Calculated properties

PBEsol ΔSCF on r²SCAN+rVV10 geometries predicts that a surface Al atom (bonded to 3 O, and to I of the adsorbate; 0.3 Å above the adsorbate-free surface's top heavy atom) beside intact adsorbed SiH2I2 on clean α-Al2O3(0001) surface (surface concentration Γ = 0.73 nm⁻²) (remark: its lab check passed, but had no case like this; its calibration, in a metal, may not carry over; at best metastable, as a reacted form is lower) has a binding energy Eb of the aluminum 2p3/2 level with respect to the vacuum level of the surface without adsorbates (calibrated to one measured line) of 78.69 eV.